Computed values

At the r2SCAN+rVV10//rev-vdW-DF2 level, H2O adsorbed on Ru(0001) with a precoverage of 6.9 CH3 nm⁻² (cell cross-section 1.02 nm^2) (remark: the same calculation in rev-vdW-DF2 missed its lab check on clean surfaces) shows an adsorption energy (negative if bound) of -0.49 eV and a change in adsorption energy from the clean surface (positive if weaker) of 0.26 eV.
At the r2SCAN level, cadmium-doped 4H-SiC (P6_3mc) containing 1.3×10²¹ cm⁻³ of substitutional Cd_Si (2.78% of that sublattice) (charge-neutral periodic doping, hexagonal site bonded to 4 carbon atoms, cell fixed to the undoped r2SCAN lattice, dopant site symmetry 3m, no spin-orbit interaction) (remark: not checked against measurements; another form is close in energy, and other methods may prefer it) shows a magnetic moment per dopant of 1.98 μB, a magnetic moment on Cd of 0.20 μB and a magnetic moment on Cd's neighbors of 0.70 μB.
At the PBEsol on r2SCAN+rVV10 geometries level, perovskite SrTiO3 with 1 Sr replaced by Ba and 1 Ti by Hf in a supercell of 8 formula units (one quasi-random cell, stress-free, space group R3, pseudocubic axes a ≤ b ≤ c) (remark: not checked against measurements) shows a mean Born effective charge of Ti along a of 6.63 e, a mean Born effective charge of Ti along b of 6.63 e, a mean Born effective charge of Ti along c of 6.63 e, a mean Born effective charge of Hf along a of 6.52 e, a mean Born effective charge of Hf along b of 6.52 e and a mean Born effective charge of Hf along c of 6.52 e.
At the r2SCAN level, InGaZnO4 (space group R3m) with 4% Ta substitution on the Ga sublattice (4.9×10²⁰ cm⁻³) (layered Ga/Zn ordering, periodically repeated neutral impurities, r2SCAN lattice of the pure host crystal, spin-orbit coupling not included) (remark: not checked against measurements) shows a Fermi level above the conduction band edge (undoped host with as many electrons in rigid bands) of 1.135 eV and a density of states at the Fermi level (undoped host with as many electrons in rigid bands) of 1.7e+21 per eV per cm³.
At the r2SCAN+rVV10 on rev-vdW-DF2 geometries level, an ordered monolayer of the phosphonic acid C11H26NO3P (R-PO(OH)2 → RPO3H* + ½ H2, R = 11-aminoundecyl) on pristine Mo(110) (Γ = 4.09 molecules nm⁻², 2/cell) (remark: not checked against measurements) shows a reaction energy per molecule (from the uncoated surface and the gas, negative if favourable) of -3.89 eV and a work function of the uncoated surface of 4.77 eV.
At the optB86b-vdW on r2SCAN geometries level, Mg migration by the interstitial mechanism in HfB2 (P6/mmm) (remark: not checked against measurements; may not be converged with the cell's size) shows a solution energy at the highest saddle (against bulk Mg) of 13.47 eV.
According to HSE06, substitutional C on the As site complexed with substitutional C on the As site (CAs–CAs) in CuAu-I ordered In0.5Ga0.5As (P-4m2, tetragonal) (ordered alloy, lowest-energy configuration for each charge state) (remark: the pair may not be bound; not checked against measurements) has a transition level above valence band (+2/-2) of 0.48 eV, a pressure coefficient of the transition level's height above the valence band (+2/-2) of -83 meV/GPa and a pressure coefficient of the transition level's depth below the conduction band (+2/-2) of 187 meV/GPa.
According to RPBE on r2SCAN geometries, Pt impurity in hexagonal molybdenum monocarbide (MoC) (P-6m2, hexagonal) (element-rich limits at μ_i = μ_i(pure element) or where a vacancy formation energy reaches zero, other compounds neglected) (remark: the same calculation in r2SCAN missed its lab check; this route is in doubt) has an equilibrium activation energy of diffusion by C vacancies, from its most stable site (Mo-rich) of 7.13 eV and an equilibrium activation energy of diffusion by C vacancies, from its most stable site (C-rich) of 8.23 eV.